Formula & Symmetry & Case & Theory & Remark & Result \\
\hline
gaseous SO2I2⁻ & - & doublet, anion of: diiododioxosulfur & ωB97X-D3(BJ) & - & charge on the S atom from Hirshfeld population analysis (HPA) 0.35 e; Hirshfeld (stockholder) charge of each O atom -0.33 e; Hirshfeld (stockholder) charge of each I atom -0.34 e; spin population (Hirshfeld) of the sulfur atom 0.15; Hirshfeld spin population on each O atom 0.01; Hirshfeld spin population on each I atom 0.42 \\
Si(111) with one H on each top Si atom & - & etch step (*Si)SiI3 + I(g) → *Si• + SiI4(g) (I• breaking the last Si-Si back bond), lateral cell area of 1.15 nm² & r²SCAN+rVV10 & its electronic state is in doubt; without the halogen atom's spin-orbit coupling & zero-point energy correction to the transition-state energy, relative to the separated reactants -0.03 eV \\
4H-SiC & - & carbon–carbon complex (C_{i}–C_{i}), 4H polytype, charge +1, spin 1/2, about Cs symmetry, nucleus: C with 2 C at 1.32 to 1.39 Å and 1 Si at 1.78 Å, part of the defect and with the most spin & hybrid DFT (HSE06) & - & isotropic ¹³C hyperfine coupling constant 8.87 MHz; dipolar part of the ¹³C hyperfine interaction, (A∥ − A_iso)/2 26.5 MHz; ∫(ρ↑ − ρ↓) dV over the atom's Voronoi cell 0.209 electrons; N_s↑ − N_s↓ in the atom's PAW sphere 0.006 electrons; site-projected net spin of p character (PAW sphere) 0.142 electrons \\
tin interstitial in amorphous Ta4N5 & - & largest-void insertion with ionic relaxation, mean of the per-site values & RPBE on r²SCAN geometries & not checked against measurements; a learned potential made the glass; the glass settled further at some sites & solution energy relative to bulk Sn 2.09 eV \\
Li2PdGa & F-43m & - & TASK & not checked against measurements & spin-summed Fermi surface area 36.8 Å⁻²; average Fermi velocity 10.5 ×10⁵ m/s; DOS at E_F 0.318 states/(eV atom) \\
F-modified Cu(111) (1.5 F nm⁻² added to the bare surface) & - & recoil ejection of Cu from the surface, kick along the outward normal to the Cu atom, which has 9 Cu-Cu and 1 Cu-F bonds to the surface and lies 1.40 Å below the highest atom, 0.66 nm² cell at 0 K & r²SCAN+rVV10 on r²SCAN geometries & the same calculation in r2SCAN missed its lab check on differences between elements' cohesive energies & E_removal (neutral Cu to infinite separation, unrelaxed) 4.86 eV \\
amorphous Si3N4 & - & reaction Si-N + HF → Si-F + H-N of one molecule with one Si-N bond, at one 1.66 Å bond picked for a low product, with the attacked Si bonded to 4 N, and the leaving N to 2 Si at an angle of 113° to the bond & PBE0-D3(BJ) on r²SCAN+rVV10 geometries & a learned potential made the glass; the molecule splits at another bond first; the attacked bond doesn't fully break & calculated E_g (supercell, Γ, product state) 5.17 eV \\
theta-CuAl2 & I4/mcm & (110) top surface, current along [001], single crystal with fully diffuse surfaces & r²SCAN + a Boltzmann size-effect model & not checked against measurements; its bulk resistivity comes from a calculation that missed its lab check & thin-film resistivity at 295 K and 5 nm thickness 10.6 μΩ cm; thin-film resistivity at 295 K and 10 nm thickness 8.34 μΩ cm; thin-film resistivity at 295 K and 20 nm thickness 6.90 μΩ cm \\
polar o-phase (Pca21) ZrO2 (101) film with 8 layers of metal ions and vacuum on both sides & - & 1×2 slab, polar c axis, OH⁻ and H⁺ adsorbed on the positive and negative faces respectively, 3 of each per 74 Å² cell & r²SCAN+rVV10 & not checked against measurements & average Bader charge per cation in cation layer 7 from the P+ surface 2.67 e; average Bader charge per cation in cation layer 8 from the P+ surface 2.61 e \\
PtO(acac) surface species on the (111) facet of Pt & - & acac: acetylacetonate & RPBE//rev-vdW-DF2 & the same calculation in rev-vdW-DF2 missed its lab check & E_f (vs. Pt(s), CH4(g), H2O(g), H2(g)) 9.11 eV \\
zinc-blende InP & F-43m & interstitial B, charge +1 & DFT (r2SCAN) & - & minimum principal value of the onsite force-constant tensor Φ_ii of the boron atom 2.0 eV/Å²; on-site force constant of B along the intermediate principal axis 2.0 eV/Å²; B self-force constant along the stiffest principal axis 39.5 eV/Å² \\
gas-phase electron-impact dissociative ionization TeH(CF3) + e⁻ → CF3⁺ + TeH + 2e⁻ & - & - & ωB97M-V//ωB97X-D3(BJ) & not checked against measurements & thermochemical threshold at 0 K 11.10 eV \\
Ag & - & silver vacancy diffusion, path: a nearest-neighbour hop & RPBE & the same calculation in PBEsol missed its lab check & lowest eigenvalue of the saddle-point elastic dipole tensor relative to the orientation-averaged ground state (positive for lattice expansion) 0.0 eV; intermediate principal value of the saddle-point elastic dipole tensor relative to the orientation-averaged ground state (positive = expansive) 0.6 eV; largest principal value of the saddle-point elastic dipole tensor relative to the orientationally averaged ground-state dipole tensor (positive for lattice expansion) 4.5 eV \\
the reaction C2H5* + O* → CH3CH* + OH* on W(110) & - & - & r²SCAN+rVV10//rev-vdW-DF2 & the same calculation in rev-vdW-DF2 missed its lab check & energy barrier measured from the isolated adsorbed reactants 1.43 eV \\
EtCp overlayer on the (111) face of nickel & - & simulation cell of 1.32 nm² in the surface plane & RPBE//rev-vdW-DF2 & not checked against measurements & mean formation energy per adsorbate at 0.8 per nm², against CH4(g) and H2(g) 7.74 eV; mean formation energy per adsorbate at 1.5 per nm², against CH4(g) and H2(g) 7.93 eV; mean formation energy per adsorbate at 2.3 per nm², against CH4(g) and H2(g) 7.97 eV; mean formation energy per adsorbate at 3.0 per nm², against CH4(g) and H2(g) 8.43 eV \\
Rh2Si & Pnma & chlorine interstitial (Cl_{i}) & PBEsol + defect scattering theory & not checked against measurements; a host atom left its site as it relaxed & isotropic average of the dilute-limit defect resistivity per at.% 77.3 μΩ cm per at.% \\